First-principles data

formula; space group; system; functional; remark; result
Sc5SbTe4; I4/m; -; r2SCAN+rVV10; -; formation enthalpy -1.28 eV/atom
Ag2SiP2; I-42d, No. 122; -; HSE06; -; net magnetization 0.00 μB per atom
Mg2ZnS3; Cc, No. 9; -; HSE06; -; calculated energy band gap 4.10 eV
Al4GeO8; C2/m, No. 12; -; HSE06; -; calculated energy band gap 5.93 eV
BaCu2O4; Cmmm, No. 65; -; r2SCAN+U; -; "mass per unit volume 4.98 g/cc; ΔE vs. competing phases -24 meV/atom"
Ba2ZnTeO6; Fm-3m; -; r2SCANh; -; net magnetization 0.00 μB per atom
SrGaN; P4/nmm, No. 129; temperature: 100; HSE06; -; "HSE06-BTE ratio of four-phonon to total scattering for heat-conducting modes at T = 100 K 15.1 %; phonon mean free path at 50% cumulative lattice thermal conductivity at 100 K (BTE, HSE06) 40.9 nm"
BaSrMo2O6; Fm-3m; -; r2SCAN; -; calculated energy band gap 0.00 eV
SbAsSe3; P21/c, No. 14; -; r2SCANh; -; average volume per atom 30.0 Å3/atom
Li2ZrN2; P-3m1; -; r2SCAN; -; net magnetization 0.00 μB per atom
Y3BiO7; Cmcm, No. 63; -; r2SCAN; -; "r2SCAN phonon thermal conductivity in the a direction at 300 K from Boltzmann transport theory 2.54 W/(m·K); κ_lat,b (300 K, BTE, r2SCAN) 2.47 W/(m·K); κ_L,c(300 K) from DFT (r2SCAN) + phonon BTE 3.46 W/(m·K); phonon mean free path at 50% cumulative lattice thermal conductivity at 300 K (BTE, r2SCAN) 26.4 nm; average lattice thermal conductivity κ_L at 300 K without isotope scattering (Boltzmann transport equation, r2SCAN) 2.83 W/(m·K); τ_4ph⁻¹/τ_tot⁻¹ for heat-carrying modes (r2SCAN-BTE, T = 300 K) 18.9 %"
KTiNbO5; Pnma; (001) surface; r2SCAN+rVV10; -; specific surface energy 0.40 J m-2
ordered LiSn0.5Si0.5S2; Cm, No. 8; -; r2SCANh; -; net magnetization 0.00 μB per atom
Ca2InN; Cmcm, No. 63; -; r2SCAN; -; "shear modulus 34 GPa; Young modulus 82 GPa"
Ag2Au3Zn3; Immm, No. 71; -; r2SCAN; -; average volume per atom 16.0 Å3/atom
ordered AlAs0.5P0.5; P-4m2, No. 115; -; an independent-particle absorption spectrum (r2SCAN, shifted to HSE06's gap); -; "calculated absorption onset relative to the band gap 1.78 eV; birefringence at 589 nm 0.008; RI at 589 nm 2.96"
edgarbaileyite (Hg6Si2O7); -; -; r2SCAN; -; formation enthalpy -1.41 eV/atom
Cu7Ge3; C2/m, No. 12; -; r2SCAN; -; formation enthalpy 0.09 eV/atom
K2ZnTe2; Ibam; temperature: 600, carriers: electrons, doping: 19; AMSET, without screening, in r2SCAN with spin-orbit coupling; -; "μ_e (AMSET, 600 K) 4 cm² V⁻¹ s⁻¹; AMSET-predicted Seebeck coefficient α at 600 K for 10¹⁹ cm⁻³ electron doping -402 μV K⁻¹; (S²σ)_max (n-type, T = 600 K, AMSET) 2.4 μW/(cm K²)"
In3Se2; R-3m, No. 166; -; r2SCAN; -; calculated energy band gap 0.00 eV
Th2Se2S; R-3m; -; r2SCAN, with a whole hole; -; "absorption cross-section at the first S K-edge peak with a full core hole 0.217 Mb; position of the lowest-energy peak in the sulfur K-edge X-ray absorption spectrum calculated with a full 1s core hole 2474.06 eV; position of the first maximum in the first derivative of the full-core-hole S K-edge XAS spectrum 2470.9 eV; energy of the strongest S K-edge peak (full core hole) 2474.1 eV"
Sc2Zr5O13; R3, No. 146; -; r2SCAN; -; formation enthalpy -3.73 eV/atom
YScB4; P6/mmm, No. 191; -; r2SCAN; -; net magnetization 0.00 μB per atom
AsS2; P21; -; HSE06; -; calculated energy band gap 2.06 eV
Cu2ZrAl; P4/mmm, No. 123; -; r2SCAN; the magnetic order is undecided; net magnetization 0.00 μB per atom
Gd3InO6; R-3, No. 148; -; Boltzmann equation in r2SCAN; without scattering by spins; "κ_ph anisotropy ratio (max/min, 300 K, r2SCAN-BTE) 1.15; lowest directional κ_L at 300 K (r2SCAN, phonon BTE) 9.70 W/(m·K); κ_l,avg at T = 300 K (r²SCAN) 10.7 W/(m·K)"
Mg2Au6Ga; P42/mnm, No. 136; -; r2SCAN; -; "mass per unit volume 14.04 g/cc; ΔE vs. competing phases 24 meV/atom; E_coh 3.35 eV/atom; N(E_F) 0.22 per eV per atom"
L12 HoAl3; -; -; r2SCAN; -; "shear modulus 73 GPa; Young modulus 170 GPa"
MgMn2Sb2; P-3m1, No. 164; -; HSE06; -; "calculated smallest valence-to-conduction band separation at the same k-point 1.31 eV; calculated electronic band gap E_g with SOC included 0.98 eV"
Ti4CO5; C2/m, No. 12; -; r2SCAN; -; "resistivity × mean free path (ρλ) 25.2 10⁻¹⁶ Ω m²; product of bulk resistivity and mean free path along the most favourable axis 16.7 10⁻¹⁶ Ω m²; resistivity scaling figure of merit ρ_0 × λ (worst axis) 46.1 10⁻¹⁶ Ω m²; signed spin polarisation of the current (majority +, minority −) 0.00 %"
Ba2Ag2Sn; C2/c; (31-1) surface; r2SCAN+rVV10; -; work function 2.91 eV
Ta3Cu2; I4/mmm, No. 139; -; r2SCAN; -; "shear modulus 70 GPa; Young modulus 188 GPa"